According to HSE06, DyTlSe2 (R-3m) has a clamped-ion dielectric permittivity ε(∞) of 7.26, an index of refraction (n) of 2.69, a n_max − n_min of 0.134, a below-bandgap Fresnel reflectance of 0.210 and an electronic polarizability of 18.3 Å³ per formula unit.
At the r²SCAN level, LaAsO3 (P21/m) shows a clamped-ion dielectric permittivity ε(∞) of 4.56, an ε_ionic of 18.2, an index of refraction (n) of 2.14, a n_max − n_min of 0.045, a below-bandgap Fresnel reflectance of 0.131 and an electronic polarizability of 9.19 Å³ per formula unit.